NdCu2Ge2 (I4/mmm), (112) surface by r2SCAN meta-GGA -> E_vac − EF 4.21 eV
Ag2InGaO4 (P-3m1) by HSE06 hybrid DFT -> theoretical electronic band gap 1.77 eV
Zr2TiAl3 (P4/mmm) by r2SCAN meta-GGA -> enthalpy of formation -0.45 eV atom⁻¹
magnesium metaborate (Pbcn) by r2SCAN meta-GGA -> bulk modulus 72 GPa